DFT results

At the TASK level, near-interfacial V_O defect with one N atom added, a-SiO2 on a-InGaZnO4, model #2 (in the amorphous InGaZnO4, 2.3 Å away from interface 1) (remark: one site in one model; shallow levels aren't counted; includes a wider rearrangement of the stack) shows a stable charge with the Fermi level at the VBM of amorphous InGaZnO4 of 3 e and a stable charge with the Fermi level at the CBM of amorphous InGaZnO4 of -1 e.
According to TASK, V_O defect in the interface region of a-Al2O3 on a-InGaZnO4 (distance to interface 1 = 3.8 Å, in a-InGaZnO4, Ga coordination number 3) (remark: one site in one model; shallow levels aren't counted; a nearby site is lower; a lower state of another sort isn't counted; a lower structure may be missing) has a stable charge with the Fermi level at the VBM of amorphous InGaZnO4 of 2 e and a stable charge with the Fermi level at the CBM of amorphous InGaZnO4 of 0.00 e.